Simulation summary

## TeO$_{3}$ (P$\bar{4}$2$_{1}$c)
r²SCAN results
median of the energy distribution of optical transitions: 5.880 eV

## chalcopyrite-type CuPN$_{2}$
LDA results
median of the energy distribution of optical transitions: 7.455 eV

## As$_{2}$S$_{3}$ (P2$_{1}$/m)
HSE06+BSE results
median of the energy distribution of optical transitions: 2.572 eV

## ordered Sc$_{2}$Si$_{1.5}$Ge$_{0.5}$O$_{7}$ (R$\bar{3}$m)
PBEsol results
median of the energy distribution of optical transitions: 8.569 eV

## BaZrF$_{6}$ (Fm$\bar{3}$m), -0.75% (110) biaxial strain
r²SCAN results
median of the energy distribution of optical transitions: 12.56 eV
E$_{strain}$: 0.809 meV/atom
average in-plane stress (tensile positive): -0.502 GPa

## CuYS$_{2}$ (P$\bar{4}$m2)
MGGAC results
median of the energy distribution of optical transitions: 5.619 eV

## tetragonal Bi$_{4}$Ti$_{3}$O$_{12}$, 2.5 GPa
HSE06 results
remark: doubtful: the result may have an error that comes from the set-up or the analysis
median of the energy distribution of optical transitions: 7.361 eV

## ZnGa$_{2}$S$_{2}$TeSe (P1)
r²SCAN results
median of the energy distribution of optical transitions: 5.540 eV

## NaCuSe (Cmme), +1% (001) biaxial strain
r²SCAN results
remark: doubtful: it relaxed to a cell whose proportions differ from the given one's by over 8%
median of the energy distribution of optical transitions: 5.275 eV
E$_{strain}$: 0.313 meV/atom
average in-plane stress (tensile positive): 0.189 GPa

## SeO$_{3}$ (P$\bar{4}$2$_{1}$c)
rev-vdW-DF2 results
median of the energy distribution of optical transitions: 6.772 eV

## Al$_{3}$GaNPAs$_{2}$ (Cm)
PBEsol results
median of the energy distribution of optical transitions: 4.333 eV

## cubic double perovskite Sr$_{2}$AlTaO$_{6}$, uniaxial strain ∥ [110]: -2%
r²SCAN results
median of the energy distribution of optical transitions: 9.846 eV
E$_{strain}$: 4.840 meV/atom
axial stress under uniaxial loading (tensile positive): -6.382 GPa